Simulation summary

Crystal; Symmetry; Case; Functional; Remark; Result
Mg2TiSiO6; #146; uniaxial [0001] strain of +3%, laterally clamped; MACE-MPA-0 (machine-learned potential); -; "E_strained − E_unstrained 7.037 meV/atom; longitudinal stress in uniaxial tension (+) or compression (−) 7.480 GPa"
lead germanide (PbGe7); #25; shear strain of +3% between the [100] and [010] directions; PET-OMat-S (machine-learned potential); -; "E_strained − E_unstrained 1.678 meV/atom; shearing stress (τ) 0.670 GPa"
tetragonal ZrO2; -; +1.5% equibiaxial strain in (110), other strain components zero; rigid-ion Morse (force field); doubtful; "E_strained − E_unstrained 11.70 meV/atom; average in-plane stress (σ_xx + σ_yy)/2 (tensile > 0) 10.96 GPa"
ordered In0.5Ga0.5P0.5As0.5; #160; +3.6% equibiaxial strain in (0001), other strain components zero; MACE-MPA-0 (machine-learned potential); -; "E_strained − E_unstrained 26.74 meV/atom; average in-plane stress (σ_xx + σ_yy)/2 (tensile > 0) 4.353 GPa"
ordered Na2MgSe0.5S1.5; #42; +3% axial strain in the [010] direction; DFT (PBEsol); -; "E_strained − E_unstrained 2.584 meV/atom; longitudinal stress in uniaxial tension (+) or compression (−) 1.212 GPa"
AlSb; F-43m; +4.5% biaxial strain in the (111) plane; DFT (PBEsol); -; "E_strained − E_unstrained 39.04 meV/atom; average in-plane stress (σ_xx + σ_yy)/2 (tensile > 0) 4.457 GPa"
intermetallic Na9Ga4; #63; ε_biax = +2% in the (001) plane; r2SCAN meta-GGA; -; "E_strained − E_unstrained 2.929 meV/atom; average in-plane stress (σ_xx + σ_yy)/2 (tensile > 0) 0.888 GPa"
ZrPdSi2; Pmn21; +1% uniaxial strain along [001]; PET-MAD-S 1.6 (machine-learned potential); -; "E_strained − E_unstrained 0.930 meV/atom; longitudinal stress in uniaxial tension (+) or compression (−) 1.941 GPa"
Ga3Al3P5As; #25; +1% axial strain in the [100] direction; GFN1-xTB (tight binding); -; "E_strained − E_unstrained 0.589 meV/atom; longitudinal stress in uniaxial tension (+) or compression (−) 0.892 GPa"
ordered Sn0.5Ge0.25Si0.25; #156; +2% axial strain in the [0001] direction; DFT (PBE); doubtful; E_strained − E_unstrained 2.913 meV/atom
Al2B3N4P; #44; shear strain of +1.12% between the [001] and [100] directions; DFT (PBE); -; "E_strained − E_unstrained 0.707 meV/atom; shearing stress (τ) 2.272 GPa"
TiNiAl; Amm2; +1% uniaxial strain along [010]; PET-OMat-S (machine-learned potential); -; "E_strained − E_unstrained 0.886 meV/atom; longitudinal stress in uniaxial tension (+) or compression (−) 2.010 GPa"
vanadium niobium sulfide (VNbS4); #65; ε_biax = +3% in the (001) plane; MACE-MPA-0 (machine-learned potential); -; "E_strained − E_unstrained 15.22 meV/atom; average in-plane stress (σ_xx + σ_yy)/2 (tensile > 0) 4.127 GPa"
wurtzite BAs; #186; ε_biax = -1% in the (0001) plane; WC; -; "E_strained − E_unstrained 3.728 meV/atom; average in-plane stress (σ_xx + σ_yy)/2 (tensile > 0) -4.064 GPa"
3R-MoSSe; #160; ε_biax = -3% in the (0001) plane; MACE-MPA-0+D3(BJ) (machine-learned potential); -; "E_strained − E_unstrained 32.60 meV/atom; average in-plane stress (σ_xx + σ_yy)/2 (tensile > 0) -9.794 GPa"
Cd6S3SeTe2; #156; uniaxial [11-20] strain of +1.5%, laterally clamped; DFT (PBEsol); -; "E_strained − E_unstrained 0.984 meV/atom; longitudinal stress in uniaxial tension (+) or compression (−) 1.011 GPa"
GeSi2O6; #21; uniaxial [001] strain of +1%, laterally clamped; DFT (PBE); -; "E_strained − E_unstrained 0.681 meV/atom; longitudinal stress in uniaxial tension (+) or compression (−) 1.622 GPa"
zinc-blende GaN; F-43m; +0.8% uniaxial strain along [001]; Tersoff (force field); -; "E_strained − E_unstrained 0.368 meV/atom; longitudinal stress in uniaxial tension (+) or compression (−) 1.305 GPa"
cadmium mercury zinc telluride (Cd3Hg2Zn2Te7); #160; ε_biax = +0.75% in the (0001) plane; PW91; -; "E_strained − E_unstrained 0.787 meV/atom; average in-plane stress (σ_xx + σ_yy)/2 (tensile > 0) 0.498 GPa"
MgZrTa2O8; Cm; +1% biaxial strain in the (001) plane; PET-OMAD-S+D3(BJ) (machine-learned potential); -; "E_strained − E_unstrained 2.070 meV/atom; average in-plane stress (σ_xx + σ_yy)/2 (tensile > 0) 2.696 GPa"
ordered Mg0.5Zn0.5O; #8; ε_biax = -1.5% in the (001) plane; rigid-ion Morse (force field); -; "E_strained − E_unstrained 2.602 meV/atom; average in-plane stress (σ_xx + σ_yy)/2 (tensile > 0) -2.371 GPa"
Pd6GeSi2; #174; uniaxial [0001] strain of +2%, laterally clamped; SCAN; -; "E_strained − E_unstrained 3.238 meV/atom; longitudinal stress in uniaxial tension (+) or compression (−) 3.728 GPa"
Ti7C3N4; #160; ε_biax = +1.5% in the (11-20) plane; PET-MAD-S 1.6 (machine-learned potential); -; "E_strained − E_unstrained 7.277 meV/atom; average in-plane stress (σ_xx + σ_yy)/2 (tensile > 0) 7.734 GPa"
cadmium indium aluminum oxide (CdInAlO4); #74; ε_biax = +3% in the (001) plane; MACE-MPA-0 (machine-learned potential); -; "E_strained − E_unstrained 9.346 meV/atom; average in-plane stress (σ_xx + σ_yy)/2 (tensile > 0) 3.942 GPa"
YTaBr7Cl; #1; ε_biax = +1.2% in the (100) plane; PBE+D3(BJ); -; "E_strained − E_unstrained 0.331 meV/atom; average in-plane stress (σ_xx + σ_yy)/2 (tensile > 0) 0.239 GPa"
rutile-type CaBr2; -; uniaxial [110] strain of +2%, laterally clamped; MACE-MPA-0 (machine-learned potential); -; "E_strained − E_unstrained 1.970 meV/atom; longitudinal stress in uniaxial tension (+) or compression (−) 0.882 GPa"
bismuth bromide (BiBr3); #182; -4.5% equibiaxial strain in (0001), other strain components zero; PET-OMat-S+D3(BJ) (machine-learned potential); -; "E_strained − E_unstrained 29.91 meV/atom; average in-plane stress (σ_xx + σ_yy)/2 (tensile > 0) -3.756 GPa"
rhombohedral Bi; -; shear strain of +4.5% between the [1-100] and [0001] directions; PET-MAD-S 1.6 (machine-learned potential); doubtful: it relaxed to a cell whose proportions differ from the given one's by over 8%; "E_strained − E_unstrained 2.051 meV/atom; shearing stress (τ) 0.393 GPa"
ordered W0.5Mo0.5O2; #187; +0.5% axial strain in the [1-100] direction; DFT-LDA; -; "E_strained − E_unstrained 0.399 meV/atom; longitudinal stress in uniaxial tension (+) or compression (−) 2.371 GPa"
NbMoNi4Al2; P4/mmm; +3% shear strain between [001] and [100]; PET-OMat-S (machine-learned potential); -; "E_strained − E_unstrained 2.801 meV/atom; shearing stress (τ) 2.288 GPa"
hafnium titanium vanadium nitride (HfTiVN3); #107; ε_biax = -1% in the (001) plane; MACE-MPA-0 (machine-learned potential); -; "E_strained − E_unstrained 3.575 meV/atom; average in-plane stress (σ_xx + σ_yy)/2 (tensile > 0) -5.755 GPa"
barium strontium titanium oxide (Ba2SrTi3O9); #38; -1.5% axial strain in the [100] direction; r2SCAN meta-GGA; -; "E_strained − E_unstrained 2.171 meV/atom; longitudinal stress in uniaxial tension (+) or compression (−) -3.621 GPa"